| Compound | Space group | Functional | Remark | Energy of mixing from Ba4Au3Zn and Ba4Cu3Zn in the Pmm2 structure [meV/atom] |
|---|---|---|---|---|
| monoclinic Ba₄CuAu₂Zn | Cm, no. 8 | LDA | doubtful: it includes the strain energy of another functional's geometry | 0.161 |